First-principles data

We ran GGA-PBE on orthorhombic Ag<sub>2</sub>CdPb in Pmm2, orthorhombic and found that its lowest zone-centre optic mode frequency (negative when imaginary) is 47.17 cm⁻¹.

We ran GGA-PBEsol on monoclinic AlGaPAs in C2, monoclinic and found that its theoretical density is 3.911 g/cm^3, its average nearest-neighbour interatomic distance is 2.394 Å, its unit cell dimension a is 7.863 Å, its unit cell dimension b is 22.25 Å, its unit-cell edge length c is 5.560 Å and its β (conventional cell) is 135.0 deg.